First-principles data

Calculations on SrN2 (space group P42/mnm, No. 136) with r²SCAN yield an average Bader charge of Sr of 1.54 e and an average Bader charge of N of -0.77 e.
Calculations on Ba8As4OF2 (space group I4/mmm, No. 139) with r2SCAN+rVV10 yield an average Bader charge of Ba of 1.37 e, an average Bader charge of As of -1.92 e, an average Bader charge of O of -1.47 e and an average Bader charge of F of -0.88 e.
With r2SCAN+rVV10, we obtain for Tl2HgSnBr4 (space group C2/m) an average Bader charge of Tl of 0.66 e, an average Bader charge of Hg of 0.02 e, an average Bader charge of Sn of 1.19 e and an average Bader charge of Br of -0.63 e.
With r²SCAN, we obtain for Co25Ba6S27 (space group P-1, No. 2) an average Bader charge of Ba of 1.49 e, an average Bader charge of Co of 0.72 e and an average Bader charge of S of -0.99 e.
Calculations on NpCs5S6 (space group C2/m, No. 12) with r2SCAN+rVV10 yield an average Bader charge of Cs of 0.79 e, an average Bader charge of Np of 2.02 e and an average Bader charge of S of -1.00 e.
With r2SCAN+rVV10, we obtain for C10H11Br2CuNO5S (space group P-1) an average Bader charge of Br of -0.09 e.
With r2SCAN+U, we obtain for Ba2MnP2O8 (space group P21/c, No. 14) an average Bader charge of Ba of 1.68 e, an average Bader charge of Mn of 1.59 e, an average Bader charge of P of 3.86 e and an average Bader charge of O of -1.58 e.
Calculations on CaHAt2 (space group P-1, No. 2) with r2SCAN+rVV10 yield an average Bader charge of Ca of 1.50 e, an average Bader charge of H of -0.02 e and an average Bader charge of At of -0.74 e.
With r²SCAN, we obtain for Bi3Pd12Sb (space group P4/mmm, No. 123) an average Bader charge of Pd of -0.21 e, an average Bader charge of Bi of 0.63 e and an average Bader charge of Sb of 0.62 e.
With r²SCAN, we obtain for AuNiHf4P2 (space group Pm, No. 6) an average Bader charge of Hf of 1.57 e, an average Bader charge of Ni of -1.41 e, an average Bader charge of Au of -1.71 e and an average Bader charge of P of -1.59 e.
Calculations on Hf4GeSb7 (space group Pm, No. 6) with r²SCAN yield an average Bader charge of Hf of 1.50 e, an average Bader charge of Ge of -0.60 e and an average Bader charge of Sb of -0.77 e.
With r2SCAN+rVV10, we obtain for Ac2OTe2 (space group Ibam, No. 72) an average Bader charge of Ac of 2.04 e, an average Bader charge of O of -1.46 e and an average Bader charge of Te of -1.31 e.
Calculations on NpGe2F8 (space group C2/m, No. 12) with r2SCAN+rVV10 yield an average Bader charge of Np of 2.84 e, an average Bader charge of Ge of 1.53 e and an average Bader charge of F of -0.74 e.
Calculations on TaBiCa2O6 (space group Cmc21, No. 36) with r²SCAN yield an average Bader charge of Ca of 1.62 e, an average Bader charge of Bi of 1.89 e, an average Bader charge of Ta of 2.74 e and an average Bader charge of O of -1.31 e.
Calculations on Fe3Zr2Si4 (space group Cmce, No. 64) with r²SCAN yield an average Bader charge of Zr of 1.53 e, an average Bader charge of Fe of -0.36 e and an average Bader charge of Si of -0.50 e.
Calculations on Zr2HfYN4 (space group R3m, No. 160) with r²SCAN yield an average Bader charge of Y of 1.80 e, an average Bader charge of Hf of 2.16 e, an average Bader charge of Zr of 1.99 e and an average Bader charge of N of -1.98 e.
Calculations on Nb3PdS6 (space group P6322, No. 182) with r²SCAN yield an average Bader charge of Pd of 0.44 e, an average Bader charge of Nb of 1.62 e and an average Bader charge of S of -0.89 e.
With r²SCAN, we obtain for AlCrSe3 (space group Pnma) an average Bader charge of Al of 2.23 e, an average Bader charge of Cr of 1.28 e and an average Bader charge of Se of -1.17 e.
Calculations on Ti2CaO5 (space group Pmmn, No. 59) with r²SCAN yield an average Bader charge of Ca of 1.64 e, an average Bader charge of Ti of 2.26 e and an average Bader charge of O of -1.23 e.
Calculations on Bi5Sn2Sr4 (space group P2/m, No. 10) with r2SCAN+rVV10 yield an average Bader charge of Sr of 1.38 e, an average Bader charge of Sn of -0.84 e and an average Bader charge of Bi of -0.77 e.
Calculations on Al2CuRu (space group Cmme, No. 67) with r²SCAN yield an average Bader charge of Ru of -2.93 e, an average Bader charge of Cu of -0.75 e and an average Bader charge of Al of 1.84 e.
With r²SCAN, we obtain for Mo2Sc2C3 (space group C2/m, No. 12) an average Bader charge of Sc of 1.67 e, an average Bader charge of Mo of 0.93 e and an average Bader charge of C of -1.73 e.
Calculations on Mn2NiSr8N8 (space group C2/m, No. 12) with r²SCAN yield an average Bader charge of Sr of 1.44 e, an average Bader charge of Ni of 0.05 e, an average Bader charge of Mn of 0.83 e and an average Bader charge of N of -1.65 e.
With r²SCAN, we obtain for YScMgAl (space group F-43m) an average Bader charge of Y of 1.18 e, an average Bader charge of Sc of 1.20 e, an average Bader charge of Mg of 0.64 e and an average Bader charge of Al of -3.02 e.
Calculations on IrRhMgO6 (space group P-31c, No. 163) with r²SCAN yield an average Bader charge of Mg of 1.75 e, an average Bader charge of Rh of 1.73 e, an average Bader charge of Ir of 2.15 e and an average Bader charge of O of -0.94 e.
With r²SCAN, we obtain for Ir3RhV2 (space group Cmmm, No. 65) an average Bader charge of V of 1.30 e, an average Bader charge of Rh of -0.25 e and an average Bader charge of Ir of -0.78 e.
Calculations on Cr2MgPbO8 (space group P-3m1, No. 164) with r²SCAN yield an average Bader charge of Pb of 1.60 e, an average Bader charge of Mg of 1.78 e, an average Bader charge of Cr of 2.21 e and an average Bader charge of O of -0.98 e.
Calculations on Ga2Zn2Ag2Mg (space group C2/m, No. 12) with r²SCAN yield an average Bader charge of Mg of 1.57 e, an average Bader charge of Ag of -0.50 e, an average Bader charge of Zn of 0.12 e and an average Bader charge of Ga of -0.41 e.
With r²SCAN, we obtain for Ru2LaCaSi2 (space group P4mm, No. 99) an average Bader charge of Ca of 1.33 e, an average Bader charge of La of 1.32 e, an average Bader charge of Ru of -1.03 e and an average Bader charge of Si of -0.30 e.
With r2SCAN+U, we obtain for CoFe3Sb2(PO4)6 (space group R3) an average Bader charge of Co of 1.83 e, an average Bader charge of Fe of 2.08 e, an average Bader charge of Sb of 2.10 e, an average Bader charge of P of 3.89 e and an average Bader charge of O of -1.48 e.
With r2SCAN+rVV10, we obtain for ZrV2Te6 (space group C2/m) an average Bader charge of Zr of 1.67 e, an average Bader charge of V of 1.14 e and an average Bader charge of Te of -0.66 e.
With r²SCAN, we obtain for SnCuBi2S5 (space group Cmc21, No. 36) an average Bader charge of Bi of 1.30 e, an average Bader charge of Cu of 0.57 e, an average Bader charge of Sn of 1.32 e and an average Bader charge of S of -0.90 e.